Computed values

Q: What does a dielectric-dependent hybrid + SOC give for the NaSbO3/LaAl0.5Sc0.5O3 heterojunction, coherently strained to (001)-oriented LaAl0.5Sc0.5O3 (remark: this method failed a lab check: barrier for electrons)?
A: The conduction band step from NaSbO3 to LaAl0.5Sc0.5O3 is 3.90 eV.

Task: estimate the r²SCAN+rVV10 with HSE06 band edges result for Fm-3m CaS(100) on I4/mmm Th2N2Te(101), fit 2.
Answer: valence band step from Th2N2Te to CaS -1.38 eV and conduction band step from Th2N2Te to CaS -0.0314 eV

Task: estimate the r²SCAN+rVV10 result for Al2O3 (100) (C2/m) on a C (100) (Fd-3m) substrate.
Answer: smallest cross-interface atomic separation 1.48 Å

Q: What does r²SCAN+rVV10 give for Fm-3m PbSe(100) on Fm-3m PbS(100)?
A: The ideal work of separation is 0.762 J/m^2, the smallest cross-interface atomic separation is 3.01 Å and the interfacial dipole energy is -0.0772 eV.